DFT results

At the r²SCAN level, a neutral Sc vacancy in LaScZn2 intermetallic in P4/mmm, No. 123 (32-atom host supercell, chemical potentials taken from the elemental phases) shows a formation energy of 2.16 eV. According to r2SCAN+rVV10, a La-on-Ca substitution in calcium ruthenium oxide (CaRuO4) in I41/amd, No. 141 (1 out of 6) has a substitution energy of -1.47 eV.